1. a-InZnO (In:Zn = 2:1), O vacancy holding one H (charge +1): DFT (r2SCAN) (remark: not checked against measurements; a learned potential made the glass; with the core hole its sign may differ; some sites aren't minima in HSE06; some sites include a lasting rearrangement of the glass) scatter (1σ) of the initial-state O 1s binding-energy shift (among 24 sites, each averaged over the O within 4 Å of the defect, relative to the same atoms without it) 0.10 eV